Calculated properties

Within rev-vdW-DF2, a single Na atom adsorbed on the pristine β-Mo₂N(001) surface (remark: the same calculation in r2SCAN+rVV10 missed its lab check on metal adatoms) is found to have an adsorption energy from the free atom (negative if bound) of -1.618 eV. a single Y adatom on the Pd(100) surface was studied in RPBE (remark: the same calculation in r2SCAN+rVV10 missed its lab check on metal adatoms; the program warned about an electronic state; the slab's magnetism may be an artefact), where its adsorption energy from the free atom (negative if bound) equals -6.291 eV. Within r2SCAN+rVV10, a single Y atom adsorbed on clean RuAl(110) (remark: this method missed its lab check on metal adatoms; the program warned about an electronic state; the slab's magnetism may be an artefact) is found to have an adsorption energy from the free atom (negative if bound) of -5.827 eV. Within r2SCAN+rVV10, a single S adatom on the W(211) surface (remark: not checked against measurements; the program warned about an electronic state; the slab's magnetism may be an artefact) is found to have an adsorption energy from the free atom (negative if bound) of -6.251 eV. Within RPBE, a lone cobalt atom on copper (100) carrying 25% of a monolayer of carbon (remark: the same calculation in r2SCAN+rVV10 missed its lab check on metal adatoms; the added element's arrangement is assumed) is found to have an adsorption energy from the free atom (negative if bound) of -2.787 eV. Within rev-vdW-DF2, an adsorbed Bi monomer on clean TaN(100) (cubic, distorted) (remark: the same calculation in r2SCAN+rVV10 missed its lab check on metal adatoms; a soft, vacancy-free slab, unlike the real crystal) is found to have an adsorption energy from the free atom (negative if bound) of -2.909 eV. a single Cr adatom on the Re(0001) surface was studied in r2SCAN+rVV10 (remark: this method missed its lab check on metal adatoms; functionals disagree on its spin), where its adsorption energy from the free atom (negative if bound) equals -3.031 eV. a single W adatom on Ir(110) was studied in GGA-PBEsol (remark: the same calculation in r2SCAN+rVV10 missed its lab check on metal adatoms), where its adsorption energy from the free atom (negative if bound) equals -8.648 eV.